Simulation summary

HSE06@PBE gives Zr3GeO8 (space group I-42m, no. 121) a calculated energy gap of 6.03 eV. DFT-r2SCAN gives HfTaNbC3 (space group P3m1) a calculated energy gap of 0.00 eV.